Cu<sub>2</sub>AgBaCl<sub>6</sub> in P-1
functional: HSE
computed least direct gap: 0.20 eV

Al<sub>3</sub>Ru<sub>2</sub>Mg in P4/mmm
functional: r²SCAN
plasma frequency: 4.36 eV
rms Fermi velocity: 7.05 ×10⁵ m/s
resistivity times mean free path: 18.6 ×10⁻¹⁶ Ω m²
lowest plasma frequency: 3.47 eV
highest plasma frequency: 4.74 eV
resistivity times mean free path along best axis: 15.8 ×10⁻¹⁶ Ω m²

InAu<sub>8</sub> in I4/mmm
functional: r²SCAN
interband ε2 (3 eV): 7.7
interband ε2 (5 eV): 4.7

Rb2CaSn2Se4 in C2/m
functional: HSE
computed least direct gap: 1.26 eV
computed band gap with spin-orbit coupling: 1.17 eV
computed least direct gap with spin-orbit coupling: 1.24 eV

Cr<sub>8</sub>Fe<sub>3</sub>CuS<sub>16</sub> in P-4m2
functional: r²SCAN
plasma frequency: 0.60 eV
rms Fermi velocity: 0.80 ×10⁵ m/s
resistivity times mean free path: 124 ×10⁻¹⁶ Ω m²
lowest plasma frequency: 0.52 eV
highest plasma frequency: 0.74 eV
resistivity times mean free path along best axis: 85.8 ×10⁻¹⁶ Ω m²

C<sub>14</sub>H<sub>8</sub>N<sub>6</sub>O<sub>4</sub>Pb in P2<sub>1</sub>2<sub>1</sub>2
functional: r2SCAN+rVV10
mean Bader basin volume (Pb): 22.1 Å³
mean Bader basin volume (C): 8.3 Å³
mean Bader basin volume (O): 16.2 Å³
mean Bader basin volume (N): 13.6 Å³
mean Bader basin volume (H): 4.6 Å³

Nb<sub>6</sub>CsS<sub>8</sub> in P-3
functional: r²SCAN
permittivity at 633 nm (ε1): 10
permittivity at 633 nm (ε2): 11

ZnAuNi<sub>6</sub>N<sub>2</sub> in Fm-3m
functional: r²SCAN
field gradient Vzz (N): 0.00 ×10²¹ V/m²

SnPd<sub>4</sub>Mg<sub>3</sub> in I4/mmm
functional: r²SCAN
electrons per atom (filled shells, Pd 4d): 9.6
band centre from the Fermi level (filled shells, Pd 4d): -3.30 eV
electrons per atom (filled shells, Sn 5s): 1.4
band centre from the Fermi level (filled shells, Sn 5s): -8.23 eV
electrons per atom (filled shells, Sn 5p): 3.2
band centre from the Fermi level (filled shells, Sn 5p): -3.71 eV

PdNb<sub>2</sub>Se<sub>5</sub> in C2/m
functional: r²SCAN
nearest neighbours (Pd–Se): 2.45 Å
nearest neighbours (Nb–Se): 2.58 Å

HfPt8 in I4/mmm
functional: r²SCAN
permittivity at 633 nm (ε1): -8.0
permittivity at 633 nm (ε2): 21

Fe<sub>2</sub>BaCl<sub>8</sub> in C2/c
functional: r2SCAN+U+rVV10
energy above hull: 37 meV/atom
density: 2.68 g/cm³